According to PET-OMAD-S (machine-learned potential), rhombohedral Ta₅Al₂C₃ (tantalum aluminum carbide) [R-3m, rhombohedral] has a formation energy of -0.61 eV per atom. According to r2SCAN, rhombohedral Ba-Cu-Zn-Al compound BaCuZnAl [R3m, rhombohedral] has a formation energy of -0.25 eV per atom. At the PBEsol level, Mn4Be3S6Se [R3m] shows a formation energy of -0.59 eV per atom. At the rev-vdW-DF2 level, Sc2CuAlO5 [P3m1] shows a formation energy of -2.74 eV per atom. At the rMS-RPBEl level, orthorhombic Nb-Ru-Al compound NbRu₄Al₃ [Cmmm, orthorhombic] (remark: doubtful: it includes the strain energy of another functional's geometry) shows a formation energy of -0.71 eV per atom. According to PBEsol, Mn4SnC2As [P-6m2] (remark: not the ground state) has a formation energy of -0.09 eV per atom. At the r2SCAN+D3(BJ) level, cubic C₄H₁₂Br₄FeN [F-43m, cubic] shows a formation energy of -0.42 eV per atom. At the r2SCAN level, tetragonal TaNbTe₈ (tantalum niobium telluride) [P422, tetragonal] shows a formation energy of -0.32 eV per atom. According to r2SCAN, orthorhombic Pb₄Sn₃S₇ (lead tin sulfide) [Imm2, orthorhombic] has a formation energy of -0.57 eV per atom. At the HSE06 level, tetragonal AgFPbSe [P4/nmm, tetragonal] (remark: doubtful: it includes the strain energy of another functional's geometry) shows a formation energy of -1.10 eV per atom. According to LDA, tetragonal AsBiLa₂ [P4/mmm, tetragonal] has a formation energy of -1.24 eV per atom. At the PBEsol level, orthorhombic La-Cu-In compound LaCu₄In [Cmmm, orthorhombic] shows a formation energy of -0.20 eV per atom.